With DFT-HSE06, we obtain for Li on Zn's site next to N on O's site in InGaZnO4 in P2/m (Ga and Zn ordered in rows, charge +3, spin 1/2, on the O site with 2 Ga and 2 Zn at a mean 1.99 Å, about C1 symmetry, nucleus: Zn with 4 O at 1.93 to 2.16 Å, 3.01 Å from the atom with the most spin) (remark: the isotropic part lacks core polarization) an isotropic ⁶⁷Zn hyperfine coupling a of -1.17 MHz and an axial ⁶⁷Zn hyperfine coupling b (A∥ = a + 2b) of 0.27 MHz. Calculations on Cu on Zn's site in wurtzite ZnO in P63mc (charge 0, spin 1/2, about Cs symmetry, nucleus: Zn with 4 O at 1.97 to 1.98 Å, 3.22 Å from the atom with the most spin, mean of 2 alike) with DFT-HSE06 (remark: its structure isn't quite that of the measured centre; the isotropic part lacks core polarization) yield an isotropic ⁶⁷Zn hyperfine coupling a of 0.63 MHz and an axial ⁶⁷Zn hyperfine coupling b (A∥ = a + 2b) of 0.33 MHz.